r²SCAN run on Y3Al11 (Immm) finished: average QTAIM atomic volume of Y = 16.7 Å3, average QTAIM atomic volume of Al = 20.0 Å3